[r2SCAN meta-GGA] As₂GaIn₆Sb₅ (Cm, monoclinic), neutral vacancy on the Sb sublattice (site 5 of 5), 42-atom cell, from the pure elements (remark: doubtful): formation enthalpy = 2.3 eV
[GGA-PBEsol] InMg₄Pd₃ (P4/mmm, tetragonal), neutral In-on-Pd antisite (site 1 of 3), 32-atom cell, from the pure elements: formation enthalpy = 1.3 eV